DFT results

| Crystal | Symmetry | System | Theory | Remark | Result |
|---|---|---|---|---|---|
| rock-salt rubidium fluoride(210) | - | outermost layer a half-occupied layer of RbF, subsurface RbF, from the bulk band edges | r2SCAN | - | ionization potential 6.2 eV |
| monoclinic Ga4SiO8 | C2/m, no. 12 | Si antisite on the Ga site, Wyckoff 4i, x = 0.46, y = 0, z = 0.28, growth conditions giving the defect its lowest formation energy | r2SCAN with HSE06 band edges | - | formation energy at the VBM for charge state +1 -3.09 eV; formation energy at the VBM for charge state 0 1.46 eV |
| monoclinic AgCdInS3(010) | Cm, no. 8 | outermost layer AgCdInS3, subsurface AgCdInS3, from the bulk band edges | HSE06 | - | electron affinity 4.8 eV |
| monoclinic copper iodate(103) | P2_1/m, no. 11 | outermost layer I, subsurface IO3 (out of Cu2I2O6), 2 O, I, O (out of 3 O), Cu2IO3 (out of Cu2I2O6), 2 O, O and I | r2SCAN+rVV10 | - | surface energy per unit area 0.6 J/m^2 |
| Mg3ZnO4 | P-43m | interstitial O | r2SCAN with HSE06 band edges | further charges may be stable | number of unpaired electrons (q = +1) 1; number of unpaired electrons (q = 0) 0.00; number of unpaired electrons (q = -2) 0.00 |
| trigonal LaNiI | P-3m1, no. 164 | - | HSE06 | - | calculated monolayer band gap 0.40 eV |
| Mg5Al7O16 | P2/m | (010) surface, ending in Mg3AlO4 over 2 O | r2SCAN | - | work function Φ 5.5 eV |
| orthorhombic Y3Mg2RhIr2In(011) | Amm2, no. 38 | outermost layer Y, subsurface Ir | r2SCAN | - | work function Φ 3.1 eV |
| monoclinic Fe5CoGe6(001) | P2/m, no. 10 | outermost layer a half-occupied layer of FeGe, subsurface Ge and 2 Fe and, on the other side, outermost layer a half-occupied layer of FeGe, subsurface Ge and FeCo | r2SCAN | - | averaged surface energy E_surf 1.28 J/m^2; half the trace of the mean surface stress tensor (tensile positive) 1.8 N/m |
| Zn2TaN3 | Cmc21 | O on N's site, site 8b at 0.16 0.17 0.38 | HSE06 | further charges may be stable | transition level (+/-) above Ev 3.32 eV; transition level (+/-) below Ec 0.17 eV |
| rhombohedral Sr3CaMnO6(01-12) | R-3c, no. 167 | outermost layer a half-occupied layer of SrCa, subsurface O, from the bulk band edges | r2SCAN+U | - | electron affinity -0.2 eV |
| W3Te2Se4 | P-6m2 | Te on W's site, site 1a at 0 0 0 | r2SCAN+rVV10 with HSE06 band edges | further charges may be stable | ZPL position for electron capture by a center of charge +1 0.63 eV; relaxation energy E_rel (electron capture, initial charge +1) 0.07 eV; photoluminescence peak energy for radiative recombination of a conduction-band electron with the defect in charge state +1 0.56 eV; emission FWHM at room temperature for electron capture in charge state +1 0.14 eV |